Calculated properties

formula & space group & system & theory & surface oxygen vacancy formation energy [eV] \\
\hline
BaDy₂NiO₅ & Immm, orthorhombic & element: O, face: (0 1 0) & r2SCAN+U & 5.41 \\
SrBi₆V₄O₂₀ & P1̄, triclinic & - & r2SCAN+U & 3.82 \\
Sr7Mn4O15 & P21/c & element: O, face: (0 1 0) & r2SCAN+U & 1.86 \\
Ba₃FeSbO₇ & Cmcm, orthorhombic & element: O & r2SCAN+U & 3.88 \\
Ti₈O₁₃ & R3̄, rhombohedral & - & r2SCAN+U & 4.71 \\